Task: estimate the r2SCAN result for an O atom (bonded to 3 Ga; 2.50 Å from the defect) at an O vacancy holding one H (charge +1; as H on metal; the missing O was bonded to 3 Ga and 1 Zn; nearest metals Ga at 2.1 Å, Zn at 2.2 Å, Ga at 2.4 Å, Ga at 2.5 Å and Ga at 3.1 Å) in low-density non-crystalline InGaZnO₄ (mass density 5.53 g/cm³) (remark: not checked against measurements; a learned potential made the glass; the structure isn't a minimum in HSE06; without the cell's charged background, about 0.2 eV higher per unit of positive charge; with the core hole its sign may differ).
Answer: initial-state oxygen 1s core-electron binding energy minus its mean value in the film without defects 0.51 eV and defect-induced initial-state shift in the O 1s binding energy of the same atom 0.35 eV

Task: estimate the r²SCAN+rVV10 result for CoCp2 adsorbed on α-cristobalite SiO2(101) with 4.9 Si-CH3 per nm² (coverage 0.61 per nm², intact).
Answer: nearest nonbonded approach of adsorbate Co to surface H 3.08 Å, largest adsorption-induced change in Co-C bond length 0.075 Å and largest change in d(C–C) from the free to the adsorbed molecule -0.035 Å

Task: estimate the r²SCAN+rVV10//rev-vdW-DF2 result for the reaction H2* → 2 H* on Ru(0001) precovered with 0.6 cymene per nm² (1.59 nm² cell, cymene: p-cymene) (remark: the same calculation in rev-vdW-DF2 missed its lab check on clean surfaces' barriers; the top lies below the separated reactants or products).
Answer: Ea from the adsorbed reactant -0.01 eV, ETS − E(separately adsorbed products) 0.66 eV and ETS relative to the gas-phase reactant -0.65 eV

Q: What does r²SCAN+rVV10 give for a surface Hf atom (bonded to 6 O and 2 H, and to B of the adsorbate; 1.3 Å below the adsorbate-free surface's top heavy atom) beside reacted B2H6 (rearranged) on bare monoclinic HfO2(-111) (coverage 0.76 per nm²) (remark: other products may be lower)?
A: The min. Hf-O bond distance is 2.07 Å, the longest Hf–O bond is 2.22 Å, the min. Hf-H bond distance is 2.23 Å, the longest Hf–H bond is 2.24 Å and the length of the Hf-B bond to the adsorbed species is 2.67 Å.

Task: estimate the r²SCAN+rVV10//rev-vdW-DF2 result for the elementary step cyclo[CH(O)CHCHCHCHCH]* + O* -> cyclo[CCHCH(O)CHCHCH]* + OH* on the Mo(321) surface (remark: the same calculation in rev-vdW-DF2 missed its lab check).
Answer: transition-state energy relative to the separately adsorbed reactants 1.62 eV

Task: estimate the HSE06-D3(BJ)//r²SCAN+rVV10 result for the reaction CH3* + H* → CH4(g) (recombinative desorption) at neighbouring atoms of two dimers in one row (Si-CH3 and Si-H) on otherwise H-covered Si(001) with a (2×1) reconstruction (2.36 nm² cell) (remark: r2SCAN+rVV10 missed its lab check on barriers; a state with two lone dangling bonds may have a lower, spin-polarized form).
Answer: forward reaction barrier, Ea,fwd 3.09 eV and activation energy of the reverse reaction starting from the adsorbed products 1.12 eV